First-principles data

compound & symmetry & theory & remark & result \\
\hline
Ca3LaIn4 & R-3m & r²SCAN & - & ε2^inter(0.5 eV) 47; ε2^inter(0.75 eV) 24; ε2^inter(1 eV) 17; ε2^inter(1.25 eV) 19; ε2^inter(1.5 eV) 24; ε2^inter(2 eV) 20 \\
ScV₆Sn₄ & R3̄m & r²SCAN & - & scandium 3d density of states at the Fermi energy per eV per scandium atom 0.29; vanadium 3d density of states at the Fermi energy per eV per vanadium atom 0.66; tin 5s density of states at the Fermi energy per eV per tin atom 0.008; tin 5p density of states at the Fermi energy per eV per tin atom 0.10 \\
Li₄MnH₆ & Im3̄m & HSE06 & - & calculated Eg 2.7 eV \\
C₁₂H₁₂Cl₄N₂O₂U & P1̄ & r²SCAN+rVV10 & - & EFG tensor eigenvalue Vzz for O 0.23 ×10²¹ V/m²; EFG asymmetry (O) 0.09; size of the O NMR quadrupolar coupling CQ 0.142 MHz; frequency of the uppermost O NQR line 0.043 MHz \\
Ti₂MnNiPd₂Al₂ & P4̄m2 & r²SCAN & - & EFG tensor eigenvalue Vzz for Al -0.51 ×10²¹ V/m²; EFG asymmetry (Al) 0.64; size of the Al NMR quadrupolar coupling CQ 1.82 MHz; frequency of the uppermost Al NQR line 0.512 MHz \\
Ca2In8Bi & P4/mmm & r²SCAN & - & nearest-neighbour bond length d(In–Bi) 3.26 angstrom; nearest-neighbour bond length d(Ca–In) 3.30 angstrom; smallest indium–indium separation d_min 3.30 angstrom \\
Lu(CH3ON)2(HCO2)3 & C2 & r²SCAN & - & first-order pressure coefficient of the electronic gap 16.9 meV/GPa; calculated ∂Eg/∂(ln V) -0.67 eV; K 39.7 GPa \\
Y₄P₂Se & R3̄m & r²SCAN+rVV10 & - & maximum local spin magnetic moment μ_spin within a sphere 0.10 μ_B \\
Li₂AgSnF₈ & Cmmm & HSE06 & - & max abs(m) in Ag atomic spheres 0.59 μ_B; max abs(m) in F atomic spheres 0.12 μ_B \\
Lu₂Ni₂₁B₆ & Fm3̄m & r²SCAN & - & single-crystal elastic constant C11 333 GPa; single-crystal elastic constant C12 170 GPa; single-crystal elastic constant C44 92.5 GPa \\
BaCr(BO₃)₂ & P1̄ & r²SCAN+U & - & m*_DOS (electrons) 0.95 m₀; NC (300 K) 2.3e+19 per cm³; ΔE to next CB (same spin) 3.18 eV; opposite-spin CB edge relative to the overall CB minimum 2.20 eV; effective hole mass 2.9 m₀; mdh* 3.8 m₀ \\
Ti₂GaN & P6₃/mmc & r²SCAN & metallic, and in good metals electrons carry most of the heat & electronic heat conductivity λe at room temperature by the Wiedemann–Franz–Lorenz law 33 W/m-K; B/G 1.43; vl 7.58 km/s; shear wave velocity 4.56 km/s; Debye-averaged speed of sound 5.05 km/s; TD 641 K; minimum lattice thermal conductivity 1.7 W/m-K \\